* orthorhombic Mo9NbW2 (space group Immm): DFT (r2SCAN) mean distance from W to its 8 nearest neighbours 2.738 Å
* orthorhombic Hf6MoPd3W2 (space group Cmmm): DFT (r2SCAN) mean distance from W to its 8 nearest neighbours 2.839 Å